Relaxed structures from a DFT study of the ligand transfer F* + TiCl4 → Cl* + TiFCl3, which hands Cl to a top Zr atom (originally bonded to 5 F and 3 O; already with 2 Cl in place of as many F) on fluorinated monoclinic ZrO2(-111), with 18.0 F per nm²

They can include metastable forms and reference structures, such as a clean host or a free molecule. Learned potentials proposed many of the starting structures, and made any amorphous part.

A slab (Cl6F46O48TiZr36), relaxed in r2SCAN+rVV10 with the first 48 atoms held:
137
Lattice="11.9703 0 0 -4.9808 11.1149 0 0 0 27.5" pbc="T T F"
F 9.416 1.998 6.005
F 3.769 5.708 6.004
F -1.879 9.416 6
F 6.556 1.361 6.582
F 0.907 5.067 6.582
F 7.224 8.771 6.582
F 2.499 2.951 6.812
F 8.819 6.657 6.812
F 3.168 10.36 6.813
F -0.054 2.424 6.918
F 6.268 6.127 6.92
F 0.618 9.832 6.919
F 1.662 0.015 7.116
F 7.983 3.722 7.116
F 2.332 7.427 7.116
F 10.669 0.321 7.457
F 5.018 4.027 7.456
F -0.633 7.733 7.457
Zr 9.733 2.516 7.792
Zr 4.082 6.221 7.793
Zr -1.568 9.925 7.79
O 4.276 0.652 7.855
O -1.375 4.358 7.854
O 4.945 8.062 7.856
Zr 6.382 0.217 8.083
Zr 0.73 3.923 8.081
Zr 7.05 7.628 8.082
Zr 3.832 2.529 8.253
Zr -1.818 6.235 8.253
Zr 4.502 9.94 8.254
F 8.421 0.907 8.529
F 2.77 4.612 8.528
F -2.88 8.319 8.529
Zr 0.496 0.382 8.725
Zr 6.815 4.087 8.724
Zr 1.165 7.793 8.724
F 1.828 2.098 8.913
F 8.149 5.802 8.914
F 2.499 9.507 8.915
O 5.924 2.207 8.965
O 0.273 5.912 8.964
O 6.593 9.617 8.966
O -0.662 2.122 9.224
O 5.658 5.827 9.225
O 0.008 9.533 9.225
O 8.57 3.279 9.473
O 2.92 6.984 9.473
O -2.73 10.69 9.473
O 3.85 2.976 10.196
O -1.8 6.663 10.2
O 4.527 10.369 10.195
O 6.655 0.255 10.514
O 1.002 3.953 10.523
O 7.336 7.633 10.522
O 0.221 0.286 10.839
O 6.551 3.996 10.844
O 0.891 7.7 10.837
Zr 5.526 2.036 11.145
Zr -0.083 5.728 11.121
Zr 6.241 9.421 11.127
O 4.238 0.461 11.279
Zr -0.287 2.367 11.341
O -1.406 4.17 11.327
Zr 6.039 6.06 11.35
O 4.93 7.871 11.303
Zr 0.385 9.783 11.342
Zr 8.612 3.548 11.541
Zr 2.959 7.262 11.541
Zr -2.694 10.944 11.543
O 9.711 1.739 11.572
O 4.071 5.453 11.559
O -1.569 9.139 11.59
Zr 8.424 0.161 11.714
Zr 2.791 3.887 11.762
Zr -2.879 7.571 11.761
O 1.769 1.909 12.017
O 2.436 9.33 12.022
O 8.117 5.585 12.079
O 7.306 1.968 12.388
O 1.679 5.68 12.379
O -3.972 9.354 12.364
O 4.469 2.93 12.693
O -1.171 6.626 12.672
O 5.167 10.339 12.673
O -0.27 2.64 13.411
O 6.07 6.297 13.407
O 0.466 10.17 13.405
O 2.663 0.087 13.647
O 3.342 7.559 13.629
O 8.921 3.712 13.741
O 3.125 11.103 13.849
F 0.193 0.103 13.923
O 2.372 3.701 13.898
O -3.248 7.381 13.914
F 0.832 7.583 13.891
Zr 1.509 1.817 14.111
F 6.43 3.777 14.166
Zr 7.795 5.51 14.202
Zr 2.184 9.26 14.159
F 6.234 8.675 14.336
F -0.079 4.98 14.355
F 5.533 1.429 14.521
Zr 7.677 1.951 14.613
Zr -1.145 7.094 14.597
Zr 5.209 10.79 14.615
Zr 4.391 3.414 14.723
Zr 1.942 5.739 14.75
Zr -3.677 9.378 14.788
O 4.014 5.35 14.911
O -1.568 8.976 14.938
O 9.739 1.558 14.991
Zr 4.887 7.154 15.112
Zr -0.737 10.837 15.117
Zr -1.358 3.394 15.168
F 3.212 1.843 15.428
F -2.284 5.569 15.379
F 3.99 9.333 15.426
F 0.339 2.111 15.741
F 0.966 9.567 15.741
F 6.644 6.062 15.779
F 2.695 7.28 15.906
F 0.238 6.684 16.009
F 6.602 10.311 16.01
F -2.859 10.824 15.987
F 7.354 0.796 16.132
F 1.902 4.571 16.255
F 8.183 8.225 16.295
F 5.216 3.255 16.439
Cl 8.158 3.58 16.477
F 4.555 0.183 16.919
F 5.111 7.622 16.929
Cl -0.821 4.006 17.39
Cl 9.821 0.504 18.11
Cl 2.216 9.235 18.554
Cl 6.552 1.579 19.191
Ti 3.041 11.109 19.268
Cl 3.65 10.838 21.33

A slab (Cl6F46O48TiZr36), relaxed in r2SCAN+rVV10 with the first 48 atoms held:
137
Lattice="11.9703 0 0 -4.9808 11.1149 0 0 0 27.5" pbc="T T F"
F 9.416 1.998 6.005
F 3.769 5.708 6.004
F -1.879 9.416 6
F 6.556 1.361 6.582
F 0.907 5.067 6.582
F 7.224 8.771 6.582
F 2.499 2.951 6.812
F 8.819 6.657 6.812
F 3.168 10.36 6.813
F -0.054 2.424 6.918
F 6.268 6.127 6.92
F 0.618 9.832 6.919
F 1.662 0.015 7.116
F 7.983 3.722 7.116
F 2.332 7.427 7.116
F 10.669 0.321 7.457
F 5.018 4.027 7.456
F -0.633 7.733 7.457
Zr 9.733 2.516 7.792
Zr 4.082 6.221 7.793
Zr -1.568 9.925 7.79
O 4.276 0.652 7.855
O -1.375 4.358 7.854
O 4.945 8.062 7.856
Zr 6.382 0.217 8.083
Zr 0.73 3.923 8.081
Zr 7.05 7.628 8.082
Zr 3.832 2.529 8.253
Zr -1.818 6.235 8.253
Zr 4.502 9.94 8.254
F 8.421 0.907 8.529
F 2.77 4.612 8.528
F -2.88 8.319 8.529
Zr 0.496 0.382 8.725
Zr 6.815 4.087 8.724
Zr 1.165 7.793 8.724
F 1.828 2.098 8.913
F 8.149 5.802 8.914
F 2.499 9.507 8.915
O 5.924 2.207 8.965
O 0.273 5.912 8.964
O 6.593 9.617 8.966
O -0.662 2.122 9.224
O 5.658 5.827 9.225
O 0.008 9.533 9.225
O 8.57 3.279 9.473
O 2.92 6.984 9.473
O -2.73 10.69 9.473
O 3.849 2.975 10.195
O -1.8 6.664 10.199
O 4.527 10.369 10.197
O 6.655 0.253 10.516
O 1.001 3.953 10.522
O 7.336 7.634 10.522
O 0.221 0.285 10.839
O 6.551 3.996 10.843
O 0.891 7.701 10.837
Zr 5.527 2.036 11.145
Zr -0.082 5.727 11.12
Zr 6.24 9.422 11.128
O 4.239 0.461 11.285
Zr -0.288 2.367 11.34
O -1.407 4.169 11.324
Zr 6.04 6.06 11.349
O 4.931 7.872 11.303
Zr 0.386 9.783 11.345
Zr 8.611 3.548 11.54
Zr 2.959 7.263 11.541
Zr -2.693 10.944 11.542
O 9.71 1.738 11.571
O 4.071 5.454 11.557
O -1.568 9.139 11.591
Zr 8.423 0.16 11.718
Zr 2.791 3.89 11.76
Zr -2.879 7.57 11.758
O 1.769 1.909 12.016
O 2.437 9.33 12.025
O 8.115 5.585 12.077
O 7.305 1.967 12.387
O 1.679 5.681 12.378
O -3.971 9.354 12.365
O 4.467 2.934 12.69
O -1.17 6.624 12.67
O 5.168 10.34 12.678
O -0.274 2.638 13.407
O 6.07 6.299 13.406
O 0.468 10.164 13.413
O 2.658 0.083 13.65
O 3.344 7.558 13.627
O 8.922 3.714 13.739
F 0.193 0.103 13.928
O 2.37 3.703 13.896
O -3.246 7.38 13.91
F 0.832 7.581 13.892
O 3.126 11.101 13.856
Zr 1.507 1.819 14.106
F 6.427 3.78 14.16
Zr 7.796 5.509 14.202
Zr 2.183 9.257 14.168
F 6.239 8.679 14.343
F -0.08 4.976 14.354
F 5.519 1.428 14.506
Zr 7.67 1.952 14.614
Zr -1.145 7.092 14.595
Zr 5.209 10.791 14.62
Zr 4.388 3.414 14.72
Zr 1.94 5.739 14.752
Zr -3.667 9.379 14.775
O 4.011 5.351 14.916
O -1.559 8.975 14.93
O 9.736 1.558 14.997
Zr 4.887 7.154 15.105
Zr -0.734 10.839 15.126
Zr -1.363 3.394 15.167
F 3.205 1.845 15.429
F -2.284 5.57 15.38
F 3.998 9.329 15.427
F 0.336 2.119 15.734
F 6.647 6.069 15.777
F 0.98 9.574 15.761
F 2.684 7.292 15.899
F 0.234 6.678 16.009
F 6.615 10.315 16.018
F -2.846 10.811 15.989
F 7.327 0.823 16.131
F 1.897 4.571 16.256
F 8.197 8.226 16.287
F 5.218 3.248 16.431
Cl 8.155 3.589 16.472
F 4.552 0.193 16.924
F 5.096 7.603 16.929
Cl -0.833 3.996 17.398
Cl 9.651 0.372 18.08
Cl 1.168 1.08 18.694
Cl 6.903 8.942 19.252
Ti 6.432 11.049 19.33
Cl 10.925 0.474 21.371

A slab (Cl6F46O48TiZr36), relaxed in r2SCAN+rVV10 with the first 48 atoms held:
137
Lattice="11.9703 0 0 -4.9808 11.1149 0 0 0 27.5" pbc="T T F"
F 9.416 1.998 6.005
F 3.769 5.708 6.004
F -1.879 9.416 6
F 6.556 1.361 6.582
F 0.907 5.067 6.582
F 7.224 8.771 6.582
F 2.499 2.951 6.812
F 8.819 6.657 6.812
F 3.168 10.36 6.813
F -0.054 2.424 6.918
F 6.268 6.127 6.92
F 0.618 9.832 6.919
F 1.662 0.015 7.116
F 7.983 3.722 7.116
F 2.332 7.427 7.116
F 10.669 0.321 7.457
F 5.018 4.027 7.456
F -0.633 7.733 7.457
Zr 9.733 2.516 7.792
Zr 4.082 6.221 7.793
Zr -1.568 9.925 7.79
O 4.276 0.652 7.855
O -1.375 4.358 7.854
O 4.945 8.062 7.856
Zr 6.382 0.217 8.083
Zr 0.73 3.923 8.081
Zr 7.05 7.628 8.082
Zr 3.832 2.529 8.253
Zr -1.818 6.235 8.253
Zr 4.502 9.94 8.254
F 8.421 0.907 8.529
F 2.77 4.612 8.528
F -2.88 8.319 8.529
Zr 0.496 0.382 8.725
Zr 6.815 4.087 8.724
Zr 1.165 7.793 8.724
F 1.828 2.098 8.913
F 8.149 5.802 8.914
F 2.499 9.507 8.915
O 5.924 2.207 8.965
O 0.273 5.912 8.964
O 6.593 9.617 8.966
O -0.662 2.122 9.224
O 5.658 5.827 9.225
O 0.008 9.533 9.225
O 8.57 3.279 9.473
O 2.92 6.984 9.473
O -2.73 10.69 9.473
O 3.851 2.978 10.195
O -1.801 6.662 10.204
O 4.527 10.368 10.192
O 6.653 0.254 10.51
O 1 3.956 10.523
O 7.339 7.63 10.526
O 0.221 0.284 10.839
O 6.552 3.998 10.844
O 0.89 7.7 10.837
Zr 5.527 2.036 11.145
Zr -0.084 5.729 11.124
Zr 6.242 9.42 11.125
O 4.237 0.46 11.275
Zr -0.288 2.367 11.338
O -1.405 4.17 11.335
O 4.93 7.872 11.301
Zr 0.383 9.784 11.34
Zr 6.041 6.06 11.354
Zr 8.61 3.548 11.543
Zr 2.96 7.264 11.541
Zr -2.693 10.943 11.541
O 9.709 1.74 11.565
O 4.073 5.455 11.562
O -1.569 9.137 11.59
Zr 8.423 0.164 11.707
Zr 2.793 3.887 11.757
Zr -2.879 7.569 11.77
O 1.766 1.909 12.01
O 2.434 9.333 12.02
O 8.119 5.582 12.087
O 7.304 1.969 12.385
O 1.681 5.683 12.38
O -3.972 9.351 12.37
O 4.468 2.924 12.691
O -1.171 6.627 12.684
O 5.171 10.344 12.66
O -0.284 2.611 13.409
O 6.077 6.312 13.409
O 0.468 10.182 13.406
O 2.665 0.095 13.644
O 3.34 7.568 13.63
O 8.922 3.701 13.746
O 3.128 11.111 13.842
F 0.201 0.085 13.947
O 2.37 3.697 13.884
O -3.251 7.375 13.929
F 0.831 7.593 13.884
Zr 1.508 1.816 14.104
F 6.424 3.78 14.159
Zr 7.793 5.506 14.213
Zr 2.182 9.268 14.155
F -0.077 4.957 14.338
F 6.225 8.694 14.352
F 5.536 1.431 14.53
Zr 7.675 1.954 14.622
Zr -1.137 7.094 14.608
Zr 5.2 10.792 14.604
Zr 4.386 3.412 14.723
Zr 1.946 5.73 14.739
Zr -3.68 9.374 14.786
O 4.019 5.35 14.889
O -1.577 8.979 14.906
O 9.738 1.553 15.039
Zr 4.882 7.157 15.118
Zr -0.74 10.838 15.115
Zr -1.358 3.388 15.169
F 3.206 1.841 15.426
F -2.272 5.563 15.38
F 3.976 9.345 15.431
F 0.354 2.129 15.739
F 0.958 9.551 15.741
F 6.634 6.062 15.783
F 2.714 7.262 15.913
F 0.29 6.636 15.979
F -2.864 10.811 15.991
F 7.378 0.802 16.14
F 6.525 10.359 16.052
F 1.927 4.539 16.234
F 8.13 8.245 16.3
F 5.208 3.265 16.439
Cl 8.14 3.603 16.474
F 4.566 0.208 16.906
F 5.112 7.628 16.933
Cl -0.835 3.984 17.402
Cl -1.235 8.234 18.17
Cl 2.02 9.681 18.709
Cl 1.572 6.202 19.055
Ti 0.635 8.133 19.326
Cl 0.152 8.401 21.421

A slab (Cl3F45O48Zr36), relaxed in r2SCAN+rVV10 with the first 48 atoms held:
132
Lattice="11.9703 0 0 -4.9808 11.1149 0 0 0 27.5" pbc="T T F"
F 9.416 1.998 6.005
F 3.769 5.708 6.004
F -1.879 9.416 6
F 6.556 1.361 6.582
F 0.907 5.067 6.582
F 7.224 8.771 6.582
F 2.499 2.951 6.812
F 8.819 6.657 6.812
F 3.168 10.36 6.813
F -0.054 2.424 6.918
F 6.268 6.127 6.92
F 0.618 9.832 6.919
F 1.662 0.015 7.116
F 7.983 3.722 7.116
F 2.332 7.427 7.116
F 10.669 0.321 7.457
F 5.018 4.027 7.456
F -0.633 7.733 7.457
Zr 9.733 2.516 7.792
Zr 4.082 6.221 7.793
Zr -1.568 9.925 7.79
O 4.276 0.652 7.855
O -1.375 4.358 7.854
O 4.945 8.062 7.856
Zr 6.382 0.217 8.083
Zr 0.73 3.923 8.081
Zr 7.05 7.628 8.082
Zr 3.832 2.529 8.253
Zr -1.818 6.235 8.253
Zr 4.502 9.94 8.254
F 8.421 0.907 8.529
F 2.77 4.612 8.528
F -2.88 8.319 8.529
Zr 0.496 0.382 8.725
Zr 6.815 4.087 8.724
Zr 1.165 7.793 8.724
F 1.828 2.098 8.913
F 8.149 5.802 8.914
F 2.499 9.507 8.915
O 5.924 2.207 8.965
O 0.273 5.912 8.964
O 6.593 9.617 8.966
O -0.662 2.122 9.224
O 5.658 5.827 9.225
O 0.008 9.533 9.225
O 8.57 3.279 9.473
O 2.92 6.984 9.473
O -2.73 10.69 9.473
O 3.846 2.973 10.195
O -1.8 6.653 10.206
O 4.528 10.356 10.203
O 6.655 0.25 10.514
O 0.989 3.963 10.529
O 7.347 7.64 10.541
O 0.224 0.285 10.837
O 6.543 3.985 10.842
O 0.887 7.702 10.84
Zr 6.247 9.422 11.135
Zr 5.523 2.036 11.153
Zr -0.102 5.736 11.152
O 4.235 0.465 11.299
Zr -0.298 2.368 11.328
O -1.417 4.161 11.34
Zr 6.04 6.06 11.345
O 4.938 7.872 11.303
Zr 0.394 9.785 11.346
O 9.698 1.722 11.549
Zr 8.603 3.527 11.54
O 4.069 5.453 11.544
Zr 2.957 7.263 11.535
Zr -2.688 10.951 11.532
O -1.563 9.149 11.551
Zr 8.425 0.14 11.726
Zr 2.788 3.898 11.753
Zr -2.856 7.572 11.763
O 1.76 1.922 12.001
O 2.449 9.315 12.026
O 8.103 5.56 12.071
O 7.295 1.944 12.399
O 1.675 5.691 12.384
O -3.949 9.383 12.392
O 4.449 2.931 12.697
O -1.203 6.603 12.717
O 5.22 10.349 12.69
O -0.317 2.584 13.403
O 6.037 6.273 13.405
O 0.567 10.271 13.389
O 3.358 7.56 13.609
O 2.585 0.104 13.673
O 8.894 3.651 13.738
O 2.354 3.721 13.895
O 8.65 7.369 13.851
F 0.792 7.587 13.898
O 3.173 11.077 13.862
F 0.208 0.063 14.135
Zr 1.482 1.855 14.081
F 6.394 3.79 14.174
Zr 7.775 5.483 14.175
Zr 2.178 9.227 14.185
F -0.083 4.95 14.377
F 6.305 8.702 14.4
F 5.526 1.484 14.536
O -1.465 9.059 14.467
Zr 7.678 1.934 14.614
Zr 5.198 10.777 14.645
Zr 4.355 3.439 14.735
Zr 1.895 5.765 14.745
Zr -1.232 7.141 14.683
Zr -3.529 9.358 14.699
O 3.975 5.382 14.925
O 9.745 1.54 15.075
Zr 4.891 7.158 15.085
Zr -0.679 10.878 15.09
Zr -1.383 3.393 15.183
F -2.319 5.488 15.316
F 3.185 1.834 15.413
F 4.001 9.289 15.431
F 0.384 2.217 15.744
F 0.895 9.517 15.738
F 6.763 6.266 15.759
F 2.554 7.39 15.829
F 0.153 6.69 16.047
F 7.37 0.748 16.111
F -2.889 7.977 16.118
F -2.597 10.599 16.061
F 1.864 4.624 16.267
F 5.13 3.311 16.468
Cl 8.062 3.583 16.47
Cl 6.609 10.209 16.67
F 4.69 0.274 16.862
F 4.913 7.373 16.959
Cl -0.921 3.958 17.43
